First-principles data

Formula, Space group, Case, Functional, Result
Y₆Bi₃TeSe₂, C2/m, "(010) slab, 6.4 Å film", r2SCAN meta-GGA, mean distance to the nearest neighbour 2.983 Å; distance between the film's outermost nuclei 4.972 Å; shortest distance between two atoms 2.931 Å
SiGe₅N₈, Pm, -, HSEsol, theoretical widest gap near the Fermi level 4.051 eV; theoretical gap between filled and empty levels 4.051 eV
LaY₂Pd₉, P4/mmm, "substitutional Cu impurity at the Pd site (site 2 of 4), 1 in 18", DFT (PBEsol), density of states within about 0.4 eV of the Fermi level 0.358 states/eV per atom
Sc3Pd2Cu, P-3m1, "(10-10) surface, 8.0 Å film", HSE06 hybrid DFT, theoretical band gap 0.00 eV